Calculated properties

- LiCuMnCl4 [Imma]: hybrid DFT (HSE06) calculated band gap 3.80 eV
- In2(BF4)F [Cm]: hybrid DFT (HSE06) calculated band gap 1.50 eV
- Y$_{6}$PtS$_{4}$ [Cmcm, no. 63]: hybrid DFT (HSE06) calculated band gap 0.00 eV
- Sc$_{3}$NbO [Pm-3m, no. 221]: DFT (r2SCAN) calculated band gap 0.00 eV
- ScZr2NbC4 [P2/m]: hybrid DFT (HSE06) calculated band gap 0.00 eV
- Cr$_{5}$O$_{2}$(PO$_{4}$)$_{2}$ [P-1, no. 2]: hybrid DFT (HSE06) calculated band gap 3.65 eV
- SrHfP$_{2}$ [R-3m, no. 166]: hybrid DFT (HSE06) calculated band gap 0.00 eV
- TlMnCrCl$_{6}$ [P312, no. 149]: hybrid DFT (HSE06) calculated band gap 2.74 eV
- Tl2SnTeSe [P21/m]: hybrid DFT (HSE06) calculated band gap 0.00 eV
- Cu2SiSe2S [Cmc21]: hybrid DFT (HSE06) calculated band gap 1.89 eV
- Ca2YZn9 [R-3m]: DFT (r2SCAN) calculated band gap 0.00 eV
- half-Heusler CePdBi: r2SCAN+rVV10 calculated band gap 0.44 eV